First-principles data

We ran r²SCAN on a Ga atom (with a share of the trapped electrons; neighbours O at 1.91, 1.92 and 1.95 Å; nearest metal In at 2.66 Å; 1.57 Å from the defect) at an O vacancy holding one H (charge -1; as H on metal; the missing O was bonded to 1 In and 2 Ga; nearest metals Ga at 1.6 Å, In at 1.7 Å, Ga at 2.2 Å, Ga at 3.3 Å and In at 3.4 Å) in indium gallium oxide (amorphous, 1 In per 5 Ga) (remark: not checked against measurements; a learned potential made the glass; metals trap two of the electrons, and in HSE06 such forms are almost never as stable as charge +1; includes a lasting rearrangement of the glass; without the cell's charged background, about 0.2 eV higher per unit of positive charge; with the core hole its sign may differ) and found that its initial-state chemical shift of the Ga 1s binding energy from its mean in the defect-free film is 0.03 eV and its Ga 1s binding energy shift without final-state effects, relative to the same atom in the absence of the defect is -0.03 eV. When a Ga atom (with a share of the trapped electrons; neighbours O at 1.93, 1.94 and 2.18 Å; nearest metal Ga at 2.45 Å; 2.33 Å from the defect) at an O vacancy (charge 0; the missing O was bonded to 3 Ga; nearest metals Ga at 2.1 Å, Ga at 2.1 Å, Ga at 2.3 Å, Ga at 3.0 Å and Ga at 3.2 Å) in amorphous-phase Ga₂O₃ is calculated with r²SCAN (remark: not checked against measurements; a learned potential made the glass; with the core hole its sign may differ), the initial-state chemical shift of the Ga 1s binding energy from its mean in the defect-free film is 0.44 eV and the Ga 1s binding energy shift without final-state effects, relative to the same atom in the absence of the defect is 0.01 eV. We ran r²SCAN on a Ga atom (bonded to 5 O; 2.51 Å from the defect) at an O vacancy holding one H (charge +1; as H on metal; the missing O was bonded to 3 Ga; nearest metals Ga at 1.6 Å, Ga at 2.7 Å, Ga at 3.2 Å, Ga at 3.4 Å and Zn at 3.4 Å) in gallium zinc oxide (amorphous, 2 Ga per 1 Zn) (remark: not checked against measurements; a learned potential made the glass; without the cell's charged background, about 0.2 eV higher per unit of positive charge; with the core hole its sign may differ) and found that its initial-state chemical shift of the Ga 1s binding energy from its mean in the defect-free film is 0.43 eV and its Ga 1s binding energy shift without final-state effects, relative to the same atom in the absence of the defect is 0.35 eV. When a Ga atom (bonded to 4 O; 2.68 Å from the defect) at an O vacancy with two H 2.7 and 4.2 Å away (charge +2; as one H on metal and a hydroxyl; the missing O was bonded to 3 Ga; the metals nearest to the vacant site are Ga at 2.0 Å, Ga at 2.1 Å, Ga at 2.4 Å, Ga at 2.8 Å and Ga at 3.4 Å) in gallium zinc oxide (amorphous, 5 Ga per 1 Zn) is calculated with r²SCAN (remark: not checked against measurements; a learned potential made the glass; without the cell's charged background, about 0.2 eV higher per unit of positive charge; with the core hole its sign may differ), the initial-state chemical shift of the Ga 1s binding energy from its mean in the defect-free film is -0.07 eV and the Ga 1s binding energy shift without final-state effects, relative to the same atom in the absence of the defect is 0.17 eV. When a Ga atom (bonded to 4 O; 3.98 Å from the defect) at an O vacancy with one H 2.5 Å away (charge -1; as H on metal; the missing O was bonded to 2 In and 2 Zn; the metals nearest to the vacant site are In at 1.7 Å, Zn at 1.8 Å, In at 2.1 Å, Zn at 2.3 Å and Ga at 3.4 Å) in amorphous InGaZnO4 of low density (5.24 g/cm³) is calculated with r²SCAN (remark: not checked against measurements; a learned potential made the glass; it may ionize in a larger cell; metals trap two of the electrons, and in HSE06 such forms are almost never as stable as charge +1; without the cell's charged background, about 0.2 eV higher per unit of positive charge; with the core hole its sign may differ), the initial-state chemical shift of the Ga 1s binding energy from its mean in the defect-free film is -0.28 eV and the Ga 1s binding energy shift without final-state effects, relative to the same atom in the absence of the defect is -0.03 eV. We ran r²SCAN on a Ga atom (neighbours O at 1.84, 1.86 and 1.94 Å; H at 1.58 Å; nearest metal Ga at 3.09 Å; 1.58 Å from the defect) at an O vacancy holding one H (charge +1; as H on metal; the missing O was bonded to 2 Ga and 1 Zn; nearest metals Ga at 1.7 Å, Ga at 2.2 Å, Zn at 2.7 Å, Ga at 2.9 Å and Ga at 3.5 Å) in amorphous 1:4:1 indium-gallium-zinc oxide (remark: not checked against measurements; a learned potential made the glass; without the cell's charged background, about 0.2 eV higher per unit of positive charge; with the core hole its sign may differ) and found that its initial-state chemical shift of the Ga 1s binding energy from its mean in the defect-free film is 0.31 eV and its Ga 1s binding energy shift without final-state effects, relative to the same atom in the absence of the defect is 0.46 eV. We ran r²SCAN on a Ga atom (bonded to 5 O; 3.01 Å from the defect) at interstitial H (charge -1; as a hydroxyl; nearest metals In at 2.6 Å, Zn at 2.6 Å, In at 2.7 Å, Ga at 2.8 Å and Ga at 3.0 Å) in amorphous 3:2:1 indium-gallium-zinc oxide (remark: not checked against measurements; a learned potential made the glass; it may ionize in a larger cell; metals trap two of the electrons, and in HSE06 such forms are almost never as stable as charge +1; without the cell's charged background, about 0.2 eV higher per unit of positive charge; with the core hole its sign may differ) and found that its initial-state chemical shift of the Ga 1s binding energy from its mean in the defect-free film is 0.16 eV and its Ga 1s binding energy shift without final-state effects, relative to the same atom in the absence of the defect is 0.11 eV. We ran r²SCAN on a Ga atom (bonded to 4 O; 3.46 Å from the defect) at an O vacancy (charge +2; the missing O was bonded to 2 Ga and 2 Zn; nearest metals Ga at 1.8 Å, Ga at 2.0 Å, Zn at 2.1 Å, Zn at 2.6 Å and Zn at 3.4 Å) in gallium zinc oxide (amorphous, 1 Ga per 1 Zn) (remark: not checked against measurements; a learned potential made the glass; without the cell's charged background, about 0.2 eV higher per unit of positive charge; with the core hole its sign may differ) and found that its initial-state chemical shift of the Ga 1s binding energy from its mean in the defect-free film is 0.23 eV and its Ga 1s binding energy shift without final-state effects, relative to the same atom in the absence of the defect is 0.21 eV. We ran r²SCAN on a Ga atom (bonded to 4 O; 3.73 Å from the defect) at an O vacancy holding one H (charge +1; as H on metal; the missing O was bonded to 1 In and 2 Ga; nearest metals Ga at 1.6 Å, In at 2.5 Å, Ga at 2.8 Å, Ga at 2.8 Å and In at 3.2 Å) in amorphous 2:3:1 indium-gallium-zinc oxide (remark: not checked against measurements; a learned potential made the glass; includes a lasting rearrangement of the glass; without the cell's charged background, about 0.2 eV higher per unit of positive charge; with the core hole its sign may differ) and found that its initial-state chemical shift of the Ga 1s binding energy from its mean in the defect-free film is 0.00 eV and its Ga 1s binding energy shift without final-state effects, relative to the same atom in the absence of the defect is 0.07 eV. We ran r²SCAN on a Ga atom (bonded to 4 O; to 5 O without the defect; 3.21 Å from the defect) at interstitial H (charge -1; as H on metal; nearest metals Ga at 1.7 Å, In at 1.9 Å, Ga at 3.1 Å, Ga at 3.2 Å and In at 3.2 Å) in indium gallium oxide (amorphous, 1 In per 2 Ga) (remark: not checked against measurements; a learned potential made the glass; usually not the lowest form at this charge; includes a lasting rearrangement of the glass; without the cell's charged background, about 0.2 eV higher per unit of positive charge; with the core hole its sign may differ) and found that its initial-state chemical shift of the Ga 1s binding energy from its mean in the defect-free film is 0.07 eV and its Ga 1s binding energy shift without final-state effects, relative to the same atom in the absence of the defect is -0.05 eV.